Computed values

HSE06 run on Ga2 O12 Se3 (space group #148) finished: electronic dielectric constant = 2.87, index of refraction = 1.69, optical birefringence = 0.011, sub-bandgap reflectance = 0.066, clamped-ion polarisability = 21.2 Å³ per formula unit
r2SCAN and r2SCAN+rVV10 run on Nb1 O5 Se1 (space group #1) finished: electronic dielectric constant = 4.18, ionic dielectric constant ε_ion = 18.4, index of refraction = 2.04, optical birefringence = 0.349, sub-bandgap reflectance = 0.118, clamped-ion polarisability = 11.7 Å³ per formula unit
HSE06 run on Mn1 O8 Sr6 (space group #225) finished: electronic dielectric constant = 3.55, index of refraction = 1.88, optical birefringence = 0.000, sub-bandgap reflectance = 0.094, clamped-ion polarisability = 27.4 Å³ per formula unit
r2SCAN and r2SCAN+rVV10 run on Cs3 Er2 I9 (space group #194) finished: electronic dielectric constant = 3.58, ionic dielectric constant ε_ion = 3.97, index of refraction = 1.89, optical birefringence = 0.009, sub-bandgap reflectance = 0.095, clamped-ion polarisability = 69.4 Å³ per formula unit
HSE06 run on Ga2 O5 Ti1 (space group #4) finished: electronic dielectric constant = 4.02, index of refraction = 2.01, optical birefringence = 0.025, sub-bandgap reflectance = 0.112, clamped-ion polarisability = 10.6 Å³ per formula unit
HSE06 run on åkermanite-type Sr2CuSi2O7 finished: electronic dielectric constant = 2.85, index of refraction = 1.69, optical birefringence = 0.049, sub-bandgap reflectance = 0.065, clamped-ion polarisability = 15.2 Å³ per formula unit
r2SCAN+U and HSE06 run on Fe3Al2Si3O12 (space group Cc) finished: electronic dielectric constant = 3.31, ionic dielectric constant ε_ion = 9.71, index of refraction = 1.82, optical birefringence = 0.000, sub-bandgap reflectance = 0.084, clamped-ion polarisability = 19.9 Å³ per formula unit [lab value: Fe3Al2Si3O12 (almandine garnet, Ia-3d): refractive index 1.83 (at 589 nm, cubic)]
HSE06 run on C4H6BCrF5N2 (space group #15) finished: electronic dielectric constant = 2.20, index of refraction = 1.48, optical birefringence = 0.171, sub-bandgap reflectance = 0.038, clamped-ion polarisability = 13.9 Å³ per formula unit